{"compound": "Ga3IrBa", "space_group": "Pm-3m", "method": "r2SCAN", "optical absorption per unit volume of a small spherical particle in water between 400 and 700 nm [μm²/μm³]": 9.9, "optical absorption per unit volume of a small spherical particle in water between 700 and 1350 nm [μm²/μm³]": 5.5}
{"compound": "ZnGa4", "space_group": "P4/mmm", "method": "r2SCAN", "real part of the dielectric function at 633 nm": -40, "ε″(633 nm)": 30}
{"compound": "HfAg4Se4", "space_group": "I-42m", "method": "HSE06", "computed Eg^dir [eV]": 2.32, "computed band gap including spin-orbit coupling [eV]": 1.81, "computed direct band gap with SOC [eV]": 2.29}
{"compound": "FeAgBrCl3", "space_group": "P1", "method": "r2SCAN+U+rVV10 shifted to the HSE06 gap", "refractive index in the long-wavelength limit": 1.94, "ε_inf": 3.78, "real refractive index (589 nm)": 2.08, "double refraction at long wavelengths": 0.061, "refractive-index anisotropy at 589 nm": 0.107, "V-number": 6.4}